Task: estimate the TASK on r²SCAN+rVV10 geometries result for a shorted capacitor of polar (Pca21) Hf0.5Zr0.5O2 (111) between Ru(0001) electrodes (6 cation planes thick, ordered alloy, hcp Ru strained to fit the film, abrupt single-domain model, polarization counted from cubic fluorite, with Mo in place of the metal of the electrode's first plane at its top interface, polarized away from the top interface) (remark: not checked against measurements).
Answer: shift of the top interface's electron barrier from the unmodified interface's -0.74 eV